Al substituting for Si in SiSTe (P-1) (1 in 12) was studied in HSE06+D3(BJ), where its calculated width of the largest electronic gap close to E_F equals 1.515 eV and its maximum spin magnetic moment on a single atom equals 0.249 μB.